Simulation summary

an isolated pair of neutral In and Ta atoms, lowest electronic state found, relative to the separate atoms | scalar-relativistic MP2 (remark: not checked against measurements; lacks spin-orbit coupling, which matters here) | interaction energy (1.8 Å apart) 8.726 eV | interaction energy (2 Å apart) 2.716 eV | interaction energy (2.2 Å apart) 0.106 eV | interaction energy (2.4 Å apart) -0.805 eV | interaction energy (2.6 Å apart) -1.292 eV